First-principles data

1. Sc2AsSe (P4/mmm): r2SCAN volume 20.4 Å³ per atom